Computed values

| crystal | space group | system | theory | remark | formation enthalpy [eV atom⁻¹] |
|---|---|---|---|---|---|
| Fe4CoAl5 | P4/mmm | - | SevenNet-l3i5 (machine-learned potential) | - | -0.44 |
| ZrV6Mn2 | C2/m | - | PET-OMat-S (machine-learned potential) | - | -0.07 |
| TiNbSn2As2 | P4mm | - | r²SCAN | - | -0.22 |
| Ti2MnCoSb2 | R3m | - | GGA-PBEsol | - | -0.41 |
| IrTl2BiO8 | Cmmm | - | LDA | doubtful: it includes the strain energy of another functional's geometry | -0.97 |
| SrMnRhAs2 | F222 | - | GGA-PBEsol | - | -0.69 |
| ordered GaSe0.75S0.25 | Cm | ordered Cm structure with 44% unlike-atom pairs | rVV10 | - | -0.60 |
| SnC | P-4m2 | - | MS-B86bl | - | 1.18 |
| Sn3SeTe2 | P-3m1 | ordered P3m1 structure with 17% unlike-atom pairs | r²SCAN | - | -0.30 |
| CaGeBr6 | Fm-3m | - | GGA-PBEsol | - | -0.99 |
| VCr2GaB4 | Pmmm | - | GGA-PBEsol | - | -0.55 |
| AuSbS | C2/m | - | HSE06 | doubtful: it includes the strain energy of another functional's geometry | -0.05 |
| KBe2BO3F2 | R32 | started as R32 | r²SCAN | - | -3.07 |
| PtAuSe2 | P2/m | - | HSE06 | doubtful: it includes the strain energy of another functional's geometry | -0.26 |
| Ga3Al2N3P2 | Cm | - | TPSS | doubtful: it includes the strain energy of another functional's geometry | -0.55 |
| RuPd3Co2Si3 | Amm2 | - | PET-OMat-S (machine-learned potential) | - | -0.48 |